compound	space group	system	theory	remark	binding energy (of the most stable configuration found, positive if they attract) [eV]
cubic Mo (molybdenum)	Im3̄m	B-N pair (interstitial B and interstitial N), 108-atom host supercell	RPBE on rescaled r2SCAN geometries	not checked against measurements; the interaction reaches far, so further shells and periodic images may matter	0.392
Al	Fm-3m	Mn-N pair (Mn on Al's site and interstitial N), 108-site supercell	RPBE on rescaled r2SCAN geometries	not checked against measurements; may not be converged with the k-mesh	0.051
orthorhombic NiSi (nickel monosilicide)	Pnma	N-O pair (N off-centre on a vacant Ni site and O off-centre on a vacant Ni site), MnP-type, supercell with 96 lattice sites	RPBE on rescaled r2SCAN geometries	not checked against measurements; may include binding to the vacancies beside the guests; the two sharing one site, which wasn't tried, may be lower; the interaction reaches far, so further shells and periodic images may matter	1.590
hexagonal Ru (ruthenium metal)	P6₃/mmc	Mn-O pair (Mn on Ru's site and interstitial O), 96-atom host supercell	RPBE on rescaled r2SCAN geometries	not checked against measurements; the functionals find different magnetic states	0.934